When Mo₃GaC₂ (P6₃/mmc) is calculated with PET-OMat-S (machine-learned potential) (remark: without LO-TO splitting), the top optical phonon is 595 cm-1.
When Pb5SnZnSe7 (R3m) (+1% uniaxial strain along [0001]) is calculated with PET-OMAD-S (machine-learned potential), the volume is 26.6 Å³/atom.